Calculated properties

clean α-Al2O3(0001) slab, surface Al atom (bonded to 3 O, and to O of the adsorbate; 0.3 Å above the adsorbate-free surface's top heavy atom) beside intact adsorbed EtOH, surface coverage 0.73 nm⁻²; PBEsol ΔSCF on r2SCAN+rVV10 geometries; core-level Al 2p3/2 binding-energy shift (relative to the substrate's own line) 0.03 eV